N12 run on tetragonal Mn1 Si1 Sr1 [P4/nmm] finished: magnetic moment = 0.61 μB/atom
HSE06 run on orthorhombic Co1 Fe1 Ni1 (001) surface [Pnma], 3.7 Å slab finished: magnetic moment = 2.05 μB/atom
r²SCAN run on rhombohedral Co3 Pd1 Pt1 (112̄0) surface [R3m], 5.3 Å slab finished: magnetic moment = 1.32 μB/atom
r²SCAN run on monoclinic Fe3 Ni2 Pt4 (100) surface [C2/m], 7.8 Å slab finished: magnetic moment = 1.45 μB/atom
r²SCAN run on cubic Co1 Fe1 Ti1 V1 (110) surface [F4̄3m], 4.1 Å slab (remark: doubtful) finished: magnetic moment = 0.02 μB/atom
PBEsol+SOC run on cubic Co1 Ir1 Sc2 [Fm3̄m] finished: magnetic moment = 0.06 μB/atom
PBEsol run on NpTe [Fm-3m] finished: magnetic moment = 2.23 μB/atom
r²SCAN run on orthorhombic Co4 Fe1 Pd5 [Pmmm] finished: magnetic moment = 1.28 μB/atom
HSE06 run on tetragonal Fe2 Mn1 Ni2 [P4/mmm] finished: magnetic moment = 2.31 μB/atom
LDA run on C1b MnAuSb finished: magnetic moment = 1.50 μB/atom
optPBE-vdW run on orthorhombic Al1 Co1 Mo1 Ti3 [Amm2] finished: magnetic moment = 0.05 μB/atom
HSE06 run on orthorhombic YNiO₃ perovskite (100) surface, 8.2 Å slab finished: magnetic moment = 0.20 μB/atom
HSEsol run on monoclinic Cl6 Mg1 Mn1 Rb1 [C2] finished: magnetic moment = 0.44 μB/atom
PBEsol run on VCoAs [Pnma], (001) surface, 10.3 Å film finished: magnetic moment = 0.12 μB/atom
HLE17 run on cubic Al2 Ir1 V1 [Fm3̄m] finished: magnetic moment = 0.77 μB/atom
v2-sregTM run on monoclinic Cu6 Ga2 Ta1 Ti3 [Cm] finished: magnetic moment = 0.28 μB/atom
WC run on tetragonal Cu2 Mn1 S4 Si1 [I4̄2m] finished: magnetic moment = 0.62 μB/atom
r²SCAN run on rhombohedral Ac1 Cu1 F6 (112̄0) surface [R3̄m], 10.7 Å slab finished: magnetic moment = 0.25 μB/atom
PBEsol+SOC run on rhombohedral Fe3 Ga2 (101̄1) surface [R3̄m], 4.2 Å slab finished: magnetic moment = 1.45 μB/atom
HISS run on monoclinic Br1 Cs1 Fe1 I2 [C2/m] (remark: doubtful: it relaxed to a cell whose proportions differ from the given one's by over 8%) finished: magnetic moment = 0.80 μB/atom
HSE06 run on rhombohedral Sm1 Te2 Tl1 [R3̄m] finished: magnetic moment = 1.26 μB/atom
PBEsol run on hexagonal Cr1 Nb1 Si1 (101̄0) surface [P6̄2m], 5.7 Å slab finished: magnetic moment = 0.44 μB/atom
r²SCAN run on Cu2Ru3O8 [C2/m], (100) surface, 4.7 Å film (remark: doubtful: the cells may be in different spin or electronic states, so their differences needn't come from the stated change) finished: magnetic moment = 0.04 μB/atom
rVV10 run on Mg2NiBr6 [C2/m], sheet, 2 layers finished: magnetic moment = 0.22 μB/atom
HSE06 run on tetragonal In5 Sc1 Ti4 (110) surface [P4/mmm], 8.5 Å slab (remark: doubtful) finished: magnetic moment = 0.53 μB/atom
r²SCAN run on Co5InAl4 [P4/mmm], (101) surface, 8.4 Å film finished: magnetic moment = 0.42 μB/atom
PBEsol run on HfZrVS6 [P312] finished: magnetic moment = 0.11 μB/atom
r²SCAN run on cubic Ba2 Na1 O6 Ru1 (110) surface [Fm3̄m], 5.8 Å slab finished: magnetic moment = 0.10 μB/atom
MS1 run on monoclinic Br5 Ce2 [P2₁/m] finished: magnetic moment = 0.43 μB/atom
PBEsol run on monoclinic Bi2 Ce1 Li3 [C2/m] finished: magnetic moment = 0.16 μB/atom
LDA run on hexagonal As1 Fe3 (0001) surface [P6₃/mmc], 4.2 Å slab finished: magnetic moment = 1.98 μB/atom
r²SCAN run on kagome FeGe finished: magnetic moment = 1.01 μB/atom [expt.: FeGe (B20, P213): saturation moment per atom 0.5 μB (bulk, field-saturated helimagnet)]